Computed values

(100) Y$_3$Ir surface (Pnma, #62), 10.7 Å film by PET-OMAD-S (machine-learned potential) => surface energy per unit area 1.23 J m⁻²
CsRbHgTe (P4222) by MACE-MPA-0 (machine-learned potential) => volume 43.2 A^3/atom
Au$_6$AgSn (P$\bar{6}$m2, #187), neutral silver self-interstitial, 24-atom cell by PBEsol => electronic DOS in a window of about ±0.4 eV centered on the Fermi energy 0.273 states/eV per atom
Ti5O (C2/c) by r2SCAN => a 9.904 Å, b 5.099 Å, cell parameter along the c axis 7.580 Å, calculated density 4.753 g/cm3, mean distance to the closest neighbouring atom 2.073 Å, interaxial angle β in the conventional cell 111.2 deg
Ir$_3$Zn$_2$ (R$\bar{3}$m, #166), gallium at the zinc position, 1 in 14 by GAM => electronic DOS in a window of about ±0.4 eV centered on the Fermi energy 0.749 states/eV per atom
BaAu$_3$Ga$_2$ (P6/mmm, #191) by PBEsol => electronic DOS in a window of about ±0.4 eV centered on the Fermi energy 0.433 states/eV per atom
Mg$_5$Pt$_6$Al (Immm, #71), iron at the platinum position (13-fold site), 1 in 12 by LDA (remark: doubtful: it includes the strain energy of another functional's geometry) => energy of substitution 2.46 eV
(110) L21 ZrCu$_2$In surface, 4.5 Å film by r2SCAN => surface energy per unit area 1.48 J m⁻²
CuGe2As3 (Imm2) by PBEsol => volume 21.9 A^3/atom
ordered W$_{0.8}$Mo$_{0.2}$ (I4/m, #87) by LDA => electronic DOS in a window of about ±0.4 eV centered on the Fermi energy 0.549 states/eV per atom
(010) ZrTiN surface (C2/m, #12), 9.5 Å film by r2SCAN => mean distance to the closest neighbouring atom 2.066 Å, distance between the top and bottom atomic planes of the slab 7.858 Å, closest atom–atom distance 1.931 Å
InSn3Bi (P21/m), (010) surface, 8.0 Å film by PBEsol (remark: doubtful: the cells may differ in a second way, such as a distortion that only some of them made, so their differences needn't come from the stated change) => work function φ 4.13 eV
L12 MnPt$_3$ (Pm$\bar{3}$m, #221), lead at the manganese position, 1 in 8 by PBEsol (remark: doubtful) => energy of substitution 1.36 eV
Ti$_3$AlO (Cmcm, #63), neutral vacant aluminum site, 30-atom cell by PBEsol (remark: doubtful: the average over energy may be far from the value at the Fermi level itself, and can even change the other way) => electronic DOS in a window of about ±0.4 eV centered on the Fermi energy 0.682 states/eV per atom
WOF$_3$ (Cmcm, #63), isolated sheet, 1 layer by vdW-DF2 (remark: doubtful) => work function φ 5.81 eV
(100) SrSbO$_2$Cl surface (Cmcm, #63), 8.5 Å film by vdW-DF2 => ionization energy 6.19 eV
Heusler Co$_2$FeSi, zinc at the iron position, 1 in 8 by PBEsol => a 5.554 Å, mean distance between the dopant and its 8 nearest neighbours 2.436 Å, relative variation of the volume per atom 0.208 %
HfRhAs (Pnma, #62), neutral vacant arsenic site, 24-atom cell by PBEsol => electronic DOS in a window of about ±0.4 eV centered on the Fermi energy 0.428 states/eV per atom
trigonal IrCoCu2Al6 (P3m1, no. 156), neutral cobalt antisite on the aluminum site (next to 6 Al, 3 Co and 3 Cu), 40 atoms/cell by r2SCAN (remark: doubtful) => total magnetization of the cell 2.748 μ_B
Cu$_3$FeS$_4$ (I$\bar{4}$2m, #121), antimony at the iron position, 1 in 4 by PBEsol => electronic DOS in a window of about ±0.4 eV centered on the Fermi energy 0.536 states/eV per atom, electron spin polarization in an energy window around E$_F$ 17.20 %, total magnetization of the cell 8.745 μ_B, maximum atom-resolved spin moment 2.579 μ_B
(100) ordered In$_{0.5}$Al$_{0.5}$As$_{0.5}$Sb$_{0.5}$ surface (Pmn2$_1$, #31), 19.5 Å film by r2SCAN => surface energy per unit area 0.54 J m⁻²
Ir$_3$Ni (I4/mmm, #139) by optPBE-vdW => electronic DOS in a window of about ±0.2 eV centered on the Fermi energy 1.289 states/eV per atom, average Fermi velocity 3.596 10⁵ m/s
(110) Ca$_5$Mg$_4$Y surface (P4/mmm, #123), 10.9 Å film by HSEsol => work function φ 3.03 eV
(001) Cr surface (Pm$\bar{3}$n, #223), 10.7 Å film by HSE06 => electronic DOS in a window of about ±0.2 eV centered on the Fermi energy 0.658 states/eV per atom